First-principles data

When Cu2Bi2O2SSe (P4mm) (-1.2% uniaxial strain along [001]) is calculated with r2SCAN+D4, the mean atomic volume is 16.4 Å^3/atom. When CaMnAs (P4/nmm) is calculated with r2SCAN+D3(BJ) (remark: doubtful), the single-crystal elastic constant C44 is 44.44 GPa and the Poisson's ratio (Voigt–Reuss–Hill average) is 0.201.